Formula  Symmetry  Case  Theory  Remark  Spin polarisation near the Fermi level [%]  Largest spin moment on one atom [μB]
CoSe  P$\bar{3}$m1  neutral missing Se atom, 36-atom simulation cell  r2SCAN  doubtful  -22.73  2.135